Within DFT (PBE), hexagonal BaPd (space group P6_3/mmc) is found to have a ρ of 6.36 g/cm3, a signed distance to the hull of all other phases (positive above) of -29 meV per atom, a cohesion energy of 3.36 eV per atom and a density of states at the Fermi level of 0.22 per eV per atom.
Within DFT (r2SCAN), tetragonal Ti2RhGa8 (space group P4/mmm) is found to have a ρ of 7.25 g/cm3, a signed distance to the hull of all other phases (positive above) of 45 meV per atom, a cohesion energy of 3.81 eV per atom and a density of states at the Fermi level of 0.39 per eV per atom.